First-principles data

Calculations on Ir2Pt5Sn7Ta6 in C2 (element: Pt) with r²SCAN, initial state alone yield an average platinum 4f7/2 XPS binding energy (initial-state estimate) of 71.68 eV and a range of initial-state Pt 4f7/2 binding energies across sites of 0.45 eV.